gaseous SiHBr3⁻, doublet, anion of: tribromosilane | ωB97X-D3(BJ) | largest Br-Si-H angle 102 degrees